First-principles data

* CaRuBeH6 (P3m1): r²SCAN magnetization M 0.00 μ_B/atom